Simulation summary

Q: What does r²SCAN+rVV10 give for TiO3H4F2 (P-1)?
A: The mean atomic volume is 9 Å³ per atom.

Q: What does r2SCAN meta-GGA give for Ca2CuGa2P3 (P-6m2)?
A: The r2SCAN electronic dielectric constant is 10.82.

Q: What does r²SCAN+U+rVV10 give for Cu3VO4 (I-42m)?
A: The ΔHf is -1.3 eV/atom.

Task: estimate the r²SCAN+U result for FeTi3TaO10 (P42nm).
Answer: mean atomic volume 11 Å³ per atom

Q: What does DFT (PBEsol) give for Nb2Ge (Pnma) (elements: metals)?
A: The lowest antisite pair formation energy is 3.94 eV.

Task: estimate the the study of a defect in DD-RSH-CAM (with r²SCAN's lattice and size correction) result for Va_N in MgBe2N2 (P-3m1).
Answer: DD-RSH-CAM donor ionisation energy E_CBM − ED of the anion vacancy 1.48 eV, EA − E_VBM of the defect (DD-RSH-CAM) 5.09 eV and DD-RSH-CAM energy separation between the deepest defect level and the nearer of the VBM and CBM 1.48 eV

Q: What does r2SCAN meta-GGA give for neutral Va_N in SrTiN2 (P4/nmm)?
A: The change in net magnetic moment per vacancy is 0.00 μ_B.

Q: What does r2SCAN meta-GGA give for CaFe2Si2 (I4/mmm)?
A: The mean atomic volume is 16 Å³ per atom.